First-principles data

Sr2PdCd (P4/mmm) by DFT (r2SCAN) -> density of states within about 0.2 eV of the Fermi level 0.554 states/eV per atom
orthorhombic Cu2Fe3Ir3 (Cmmm), -2.4% (001) biaxial strain by hybrid DFT (HSE06) -> density of states within about 0.2 eV of the Fermi level 0.363 states/eV per atom, spin polarisation near the Fermi level -23.43 %, largest spin moment on one atom 3.534 μB
rhombohedral Ga2NiFe4 (R-3m) by DFT (r2SCAN) -> density of states within about 0.2 eV of the Fermi level 0.481 states/eV per atom, spin polarisation near the Fermi level -23.15 %, largest spin moment on one atom 2.619 μB
hexagonal InHf3 (P63/mmc) by BLYP -> density of states within about 0.2 eV of the Fermi level 0.856 states/eV per atom